formula, space group, system, experimental value, method, remark, formation enthalpy [eV per atom]
trigonal Hf₃S₅Se, "P3m1, trigonal", -, -, LDA, doubtful: it includes the strain energy of another functional's geometry, -1.63
monoclinic SnGeC₃, "Cm, monoclinic", -, -, GGA-PBEsol, -, 1.01
tetragonal niobium digermanide, "I4/mmm, tetragonal", starting from the MoSi₂-type structure, "NbGe2 (hexagonal, P6222): formation enthalpy -87.1 kJ/mol (298 K, derived from disproportionation temperature and thermodynamic data)", SCAN, doubtful: it includes the strain energy of another functional's geometry, -0.34
cubic Ru₂Ni, "Fm3̄m, cubic", -, -, revPBE, -, 0.77
PbHgTe2, P3m1, -, -, PET-MAD-S 1.6 (machine-learned potential), doubtful: it includes the strain energy of another functional's geometry, -0.24
trigonal TaReS₃Te, "P3m1, trigonal", -, -, PET-OMAD-S (machine-learned potential), doubtful: it includes the strain energy of another functional's geometry, -0.61
trigonal Co₂PdNi₃, "P3m1, trigonal", -, -, GGA-PBEsol, -, 0.07
HFeSe2, P-1, -, -, r²SCAN, doubtful: it includes the strain energy of another functional's geometry, 0.01
rhombohedral ordered Ge₀.₉Sn₀.₁, "R3m, rhombohedral", -, -, LDA, -, 0.03
Ca2PbHfO6, I4/m, -, -, GGA-PBEsol, -, -2.59
orthorhombic MgCuSn₂H₆, "Amm2, orthorhombic", -, -, SCAN, doubtful: it includes the strain energy of another functional's geometry, 0.27
trigonal MgGe₃Zn₂O₆, "P3m1, trigonal", -, -, GGA-PBE, -, -1.24
vacancy-ordered double perovskite cesium hexaiodoplatinate, -, -, -, PET-OMat-S (machine-learned potential), -, -0.97
orthorhombic KScHf₂O₆, "Amm2, orthorhombic", -, -, r²SCAN+D3(BJ), doubtful: it includes the strain energy of another functional's geometry, -3.39
hexagonal Eu₇F₁₂Cl₂, "P6̄, hexagonal", -, -, PBE+U, -, -3.96
hexagonal WSTe, "P6₃mc, hexagonal", -, -, LDA, -, -0.54
MgBeS4, P21/c, -, -, PET-MAD-S 1.6 (machine-learned potential), -, -0.81
hexagonal Tb₂Mn₁₂Si₇, "P6̄, hexagonal", -, -, GGA-PBE, -, -0.40
trigonal MnFe₅Se₆, "P3̄m1, trigonal", -, -, MACE-MPA-0 (machine-learned potential), -, -0.12
orthorhombic ordered Mg₀.₅Zn₀.₅O, "Pmc2₁, orthorhombic", -, -, LDA, -, -2.38
monoclinic HgZn₇S₆Se₂, "Cm, monoclinic", -, -, LDA, -, -0.78
Ga5BiAl2O12, R3, -, -, r²SCAN, doubtful: it includes the strain energy of another functional's geometry, -2.17
Fe2InSb, P-6m2, -, -, rSCAN, doubtful: it includes the strain energy of another functional's geometry, 0.07
tetragonal LaPtNiSi₂, "I4mm, tetragonal", -, -, MACE-MPA-0 (machine-learned potential), -, -0.88
InBP2, R3m, -, -, PET-OMat-S (machine-learned potential), -, 0.14
monoclinic Cs₄Cr₂O₅, "C2/c, monoclinic", -, -, PBE+U, -, -1.76
trigonal WCrN₂, "P3̄m1, trigonal", -, -, r²SCAN, doubtful: it includes the strain energy of another functional's geometry, -0.38
tetragonal PdPt₃, "P4/mmm, tetragonal", -, -, GGA-PBEsol, -, -0.02
orthorhombic ZrTi₂N₃, "Cmmm, orthorhombic", -, -, PET-OMat-S (machine-learned potential), -, -1.73
WMoP2I2, P-6m2, -, -, r²SCAN+rVV10, doubtful: it includes the strain energy of another functional's geometry, 0.25
orthorhombic TiPb₂TaO₆, "Pmm2, orthorhombic", -, -, r²SCAN, doubtful: it includes the strain energy of another functional's geometry, -2.47
trigonal PtZnGa₂, "P3̄m1, trigonal", -, -, GGA-PBE, -, -0.33